DFT results

With DD-PBE0, we obtain for F on O's site in amorphous InGaZnO4 (at an O site originally bonded to Ga at 1.89 Å, Zn at 2.07 Å, In at 2.13 Å, Zn at 2.15 Å) (remark: a learned potential made the glass; not checked against measurements; one site in one model; includes a lasting rearrangement of the glass) a (+1/-1) transition level below the conduction band of -0.20 eV. With HSE06 (relaxed in HSE06), we obtain for F on O's site in amorphous In-Ga-Zn oxide (In:Ga:Zn = 3:1:2) (at an O site originally bonded to In at 2.08 Å, In at 2.16 Å, In at 2.20 Å, In at 2.28 Å) (remark: a learned potential made the glass; not checked against measurements; one site in one model) a (+1/-1) transition level below the conduction band of -0.58 eV.